Computed values

With hybrid DFT (HSE06), we obtain for Si incorporated on the Ga sublattice (Si<sub>Ga</sub>) in RuPdGaAl (F-43m) (sublattice concentration 1/8) a density of states N(E) averaged over approximately E<sub>F</sub> ± 0.4 eV of 0.321 states/eV per atom.

With HSE06+D3(BJ), we obtain for Si incorporated on the As sublattice (Si<sub>As</sub>) (site 3 of 3) in ScAs<sub>3</sub>S<sub>6</sub> (P2<sub>1</sub>/m) (sublattice concentration 1/12) a calculated maximum bandgap in the neighbourhood of the Fermi energy of 0.660 eV, a calculated E<sub>gap</sub> (HOMO-LUMO) of 0.579 eV, a total magnetization of the cell of 1 μ_B and a maximum atom-resolved spin moment of 0.204 μ_B.

With vdW-DF-cx, we obtain for a neutral Cs vacancy (V<sub>Cs</sub>) in Cs<sub>2</sub>NaMnH<sub>6</sub> (P-3m1) (30 atoms per supercell) a total magnetization of the cell of 7 μ_B and a maximum atom-resolved spin moment of 2.392 μ_B.

With WC, we obtain for CaScSb (P4/nmm) a density of states N(E) averaged over approximately E<sub>F</sub> ± 0.4 eV of 1.028 states/eV per atom.

Calculations on the (11-20) surface of Hf2GaC (P63/mmc) (8.1 Å film) with PET-OMat-S (machine-learned potential) yield a γ<sub>surf</sub> of 2.01 J m⁻².

Calculations on Al incorporated on the Sn sublattice (Al<sub>Sn</sub>) (site 2 of 3) in Sn<sub>3</sub>Ge<sub>4</sub>Se<sub>2</sub>Te<sub>5</sub> (Cm) (sublattice concentration 1/9) with DFT (r2SCAN) (remark: doubtful: it includes the strain energy of another functional's geometry) yield a substitution energy E<sub>sub</sub> of 0.21 eV.

With DFT (r2SCAN), we obtain for Be<sub>4</sub>Fe<sub>3</sub>RuSi<sub>4</sub> (Imm2) a mean interatomic distance between iron and its 10 nearest neighbouring atoms of 2.370 Å.

With HSE12+SOC, we obtain for CaPt3Ga2 (P6/mmm) (remark: doubtful) a density of states N(E) averaged over approximately E<sub>F</sub> ± 0.4 eV of 0.188 states/eV per atom.